Task: estimate the transition-state theory on rev-vdW-DF2//r²SCAN+rVV10 result for the reaction [C4H9S]* + Ru(tmm)(CO)3 → [C4H9S]Ru(tmm)(CO)2* + CO (Ru(tmm)(CO)3 = tricarbonyl(trimethylenemethane)ruthenium) at a full inhibitor layer of butanethiol (bound by BuSH → C4H9S* + ½ H2; 5.9 per nm²) on pristine Cu(100) (in-plane cell area 1.01 nm², pressure of the gas 10 Pa) (remark: not checked against measurements; from a constrained structure, not a true saddle; the final products' energy is unknown; with estimated vibrations).
Answer: log₁₀ of the net reaction rate per surface site (s⁻¹) at 150 °C, side reactions ignored -75.6, log₁₀ of the net reaction rate per surface site (s⁻¹) at 250 °C, side reactions ignored -61.3 and log₁₀ of the net reaction rate per surface site (s⁻¹) at 350 °C, side reactions ignored -51.6

Q: What does transition-state theory on r²SCAN+rVV10 give for the reaction O-H* + Si3H8 → O-SiH2(SiH3)* + SiH4 on amorphous HfO2 with 6.7×10¹⁴ OH/cm² (in-plane cell area 1.19 nm², pressure of the gas 10 Pa) (remark: this method missed its lab check on sticking probabilities; one patch of a glass that a learned potential made; with estimated vibrations)?
A: The log₁₀ of the net reaction rate per surface site (s⁻¹) at 150 °C, side reactions ignored is -6.1, the log₁₀ of the net reaction rate per surface site (s⁻¹) at 250 °C, side reactions ignored is -5.3, the log₁₀ of the net reaction rate per surface site (s⁻¹) at 350 °C, side reactions ignored is -4.8 and the log₁₀ of the net reaction rate per surface site (s⁻¹) at 450 °C, side reactions ignored is -4.4.

Q: What does transition-state theory on HSE06-D3(BJ)//r²SCAN+rVV10 give for the reaction O-H* + MoO2Cl2 → O-MoO2Cl* + HCl at a full inhibitor layer of (dimethylamino)dimethyl(octyl)silane (bound by SiMe2(nOct)(NMe2) + H* → SiC10H23* + C2H7N; 2.8 per nm²) on amorphous SiO2 with 4.1×10¹⁴ OH/cm² (in-plane cell area 1.45 nm², pressure of the gas 10 Pa) (remark: not checked against measurements; an unconfirmed saddle; one patch of a glass that a learned potential made; the separated products may be too high; the slab has a lower form; with estimated vibrations)?
A: The log₁₀ of the net reaction rate per surface site (s⁻¹) at 250 °C, side reactions ignored is -15.0, the log₁₀ of the net reaction rate per surface site (s⁻¹) at 400 °C, side reactions ignored is -11.7 and the log₁₀ of the net reaction rate per surface site (s⁻¹) at 550 °C, side reactions ignored is -9.6.

Task: estimate the transition-state theory on optB88-vdW//r²SCAN+rVV10 result for the reaction HfCl4 → HfCl3* + Cl* at a full inhibitor layer of (dimethylamino)trimethylsilane (bound by SiMe3(NMe2) + H* → SiC3H9* + C2H7N; 2.8 per nm²) on hydroxylated wz-ZnO(0001) slab with a bridging OH surface density of 5.6 nm⁻² (in-plane cell area 1.44 nm², pressure of the gas 10 Pa) (remark: not checked against measurements; a product has no bond to the surface, and might desorb; a surface atom is drawn up, over an unknown barrier; the polar slab has an unscreened field; the product can fall back, so it assumes a further step that takes 1 s; with estimated vibrations).
Answer: log₁₀ of the net reaction rate per surface site (s⁻¹) at 150 °C, side reactions ignored -11.2, log₁₀ of the net reaction rate per surface site (s⁻¹) at 250 °C, side reactions ignored -9.3 and log₁₀ of the net reaction rate per surface site (s⁻¹) at 350 °C, side reactions ignored -8.6

Q: What does transition-state theory on ωB97M-V//r²SCAN+rVV10 give for the reaction CCTBA → Co2(CO)5(C6H10)* + CO (CCTBA = dicobalt hexacarbonyl tert-butylacetylene) on non-crystalline Si3N4 with 4.3 surface NH2 and 4.3 surface NH per square nanometer (in-plane cell area 1.16 nm², pressure of the gas 10 Pa) (remark: r2SCAN+rVV10 missed its lab check on sticking probabilities; a lower, reacted state exists; its edge-sharing tetrahedra may be unusually reactive; its electronic state is in doubt; one patch of a glass that a learned potential made; the adsorbed and transition states count from slightly different forms of the surface; the reference surface relaxed to a lower form; the slab has a lower form)?
A: The log₁₀ of the net reaction rate per surface site (s⁻¹) at 150 °C, side reactions ignored is -3.8, the log₁₀ of the net reaction rate per surface site (s⁻¹) at 250 °C, side reactions ignored is -3.1, the log₁₀ of the net reaction rate per surface site (s⁻¹) at 350 °C, side reactions ignored is -2.7 and the log₁₀ of the net reaction rate per surface site (s⁻¹) at 450 °C, side reactions ignored is -2.3.

Q: What does transition-state theory on optB88-vdW//r²SCAN+rVV10 give for the reaction Ru(tmm)(CO)3 → Ru(tmm)(CO)2* + CO* (Ru(tmm)(CO)3 = tricarbonyl(trimethylenemethane)ruthenium) at a full inhibitor layer of iodoethane (bound by EtI → C2H5* + I*; 1.7 per nm²) on pristine (100) surface of TiN (in-plane cell area 1.78 nm², pressure of the gas 10 Pa) (remark: not checked against measurements; an unconfirmed saddle; its electronic state is in doubt; the product can fall back, so it assumes a further step that takes 1 s; with estimated vibrations)?
A: The log₁₀ of the net reaction rate per surface site (s⁻¹) at 150 °C, side reactions ignored is -0.3, the log₁₀ of the net reaction rate per surface site (s⁻¹) at 250 °C, side reactions ignored is -0.5 and the log₁₀ of the net reaction rate per surface site (s⁻¹) at 350 °C, side reactions ignored is -2.5.

Task: estimate the transition-state theory on r²SCAN+rVV10 result for the reaction O-[C6H12BO2]* + MoO2Cl2 → O-MoOCl2(O[C6H12BO2])* at a full inhibitor layer of pinacolborane (bound by HBpin + H* → BC6H12O2* + H2; 2.7 per nm²), less one molecule per cell, on amorphous Al2O3 with 7.2×10¹⁴ OH/cm² (in-plane cell area 1.11 nm², pressure of the gas 10 Pa) (remark: not checked against measurements; one patch of a glass that a learned potential made; the product can fall back, so it assumes a further step that takes 1 s; the slab has a lower form; with estimated vibrations).
Answer: log₁₀ of the net reaction rate per surface site (s⁻¹) at 250 °C, side reactions ignored -10.4, log₁₀ of the net reaction rate per surface site (s⁻¹) at 400 °C, side reactions ignored -11.1 and log₁₀ of the net reaction rate per surface site (s⁻¹) at 550 °C, side reactions ignored -11.7

Task: estimate the transition-state theory on rev-vdW-DF2//r²SCAN+rVV10 result for the reaction C3H4F3S* → C3H4F3* + S* at a full inhibitor layer of CF3C2H4SH (bound by CF3C2H4SH → C3H4SF3* + ½ H2; 6.1 per nm²) on pristine W(110) (1.48 nm² of surface per supercell) (remark: r2SCAN+rVV10 missed its lab check on layers' densities and losses; the loss may only thin the layer; the product can fall back, so it assumes a further step that takes 1 s; the products may lie far above their lowest places; the top and products are at different molecules of the layer; with estimated vibrations).
Answer: log₁₀ of the net reaction rate per surface site (s⁻¹) at 150 °C, side reactions ignored 5.5, log₁₀ of the net reaction rate per surface site (s⁻¹) at 250 °C, side reactions ignored 4.4, log₁₀ of the net reaction rate per surface site (s⁻¹) at 350 °C, side reactions ignored 3.6 and log₁₀ of the net reaction rate per surface site (s⁻¹) at 450 °C, side reactions ignored 3.0

Q: What does transition-state theory on optB88-vdW//r²SCAN+rVV10 give for the reaction Ru(acac)2(CO)2 → Ru(acac)(CO)2* + acac* (Ru(acac)2(CO)2 = bis(acetylacetonato)dicarbonylruthenium) on amorphous TiO2 with 4.1 OH per nm² (1.46 nm² cell, gas at 10 Pa) (remark: r2SCAN+rVV10 missed its lab check on sticking probabilities; a lower, reacted state exists; one patch of a glass that a learned potential made; the product can fall back, so it assumes a further step that takes 1 s; the saddle may be that of another motion)?
A: The log₁₀ of the net reaction rate per surface site (s⁻¹) at 150 °C, side reactions ignored is -4.8, the log₁₀ of the net reaction rate per surface site (s⁻¹) at 250 °C, side reactions ignored is -7.0, the log₁₀ of the net reaction rate per surface site (s⁻¹) at 350 °C, side reactions ignored is -8.7 and the log₁₀ of the net reaction rate per surface site (s⁻¹) at 450 °C, side reactions ignored is -9.9.

Task: estimate the transition-state theory on r²SCAN+rVV10 result for the reaction Ru(tmm)(CO)3 → Ru(tmm)(CO)2* + CO* (Ru(tmm)(CO)3 = tricarbonyl(trimethylenemethane)ruthenium) on Mo(110)-(2×1)-O (0.5 ML, threefold hollow sites) (in-plane cell area 1.12 nm², pressure of the gas 10 Pa) (remark: this method missed its lab check on sticking probabilities; a lower, reacted state exists; the product can fall back, so it assumes a further step that takes 1 s).
Answer: log₁₀ of the net reaction rate per surface site (s⁻¹) at 150 °C, side reactions ignored -1.1, log₁₀ of the net reaction rate per surface site (s⁻¹) at 250 °C, side reactions ignored -3.9, log₁₀ of the net reaction rate per surface site (s⁻¹) at 350 °C, side reactions ignored -5.7 and log₁₀ of the net reaction rate per surface site (s⁻¹) at 450 °C, side reactions ignored -7.0

Task: estimate the transition-state theory on HSE06-D3(BJ)//r²SCAN+rVV10 result for the reaction O-[C6H11]* + Ru(EtCp)2 → O-Ru(EtCp)* + [C6H11]EtCp* (Ru(EtCp)2 = bis(ethylcyclopentadienyl)ruthenium) at a full inhibitor layer of 3-hexyne (bound by hexyne + H* → C6H11*; 2.8 per nm²), less one molecule per cell, on wurtzite CoO(0001) with 5.7 bridging OH per nm² (a model of native cobalt oxide) (in-plane cell area 1.40 nm², pressure of the gas 10 Pa) (remark: not checked against measurements; a higher saddle may lie on the way; an unconfirmed saddle; the product can fall back, so it assumes a further step that takes 1 s; with estimated vibrations).
Answer: log₁₀ of the net reaction rate per surface site (s⁻¹) at 150 °C, side reactions ignored -35.6, log₁₀ of the net reaction rate per surface site (s⁻¹) at 250 °C, side reactions ignored -29.3 and log₁₀ of the net reaction rate per surface site (s⁻¹) at 350 °C, side reactions ignored -26.3

Q: What does transition-state theory on r²SCAN+rVV10 give for the reaction [C5H7O2]* + Ru(cymene)(chd) → [C5H7O2]Ru(cymene)* + chd (Ru(cymene)(chd) = (1,3-cyclohexadiene)(p-cymene)ruthenium) at a full inhibitor layer of acetylacetone (enol) (bound by Hacac → C5H7O2* + ½ H2; 2.5 per nm²), less one molecule per cell, on pristine Ru(0001) (in-plane cell area 1.57 nm², pressure of the gas 10 Pa) (remark: not checked against measurements; a spectator ligand has slipped on or left its metal; from a constrained structure, not a true saddle; other bonds change too; the true top may be higher; with estimated vibrations)?
A: The log₁₀ of the net reaction rate per surface site (s⁻¹) at 150 °C, side reactions ignored is -2.3 and the log₁₀ of the net reaction rate per surface site (s⁻¹) at 250 °C, side reactions ignored is -2.4.

Task: estimate the transition-state theory on rev-vdW-DF2//r²SCAN+rVV10 result for the reaction Cl* + SiH3Cl → H* + SiH2Cl2 on Si0.5Ge0.5(100)-(2×1) slab with one Cl adsorbed on each atom of the surface dimers (in-plane cell area 1.22 nm², pressure of the gas 10 Pa) (remark: this method missed its lab check on sticking probabilities; one random arrangement of the alloy).
Answer: log₁₀ of the net reaction rate per surface site (s⁻¹) at 150 °C, side reactions ignored -13.9, log₁₀ of the net reaction rate per surface site (s⁻¹) at 250 °C, side reactions ignored -11.2, log₁₀ of the net reaction rate per surface site (s⁻¹) at 350 °C, side reactions ignored -9.3 and log₁₀ of the net reaction rate per surface site (s⁻¹) at 450 °C, side reactions ignored -7.9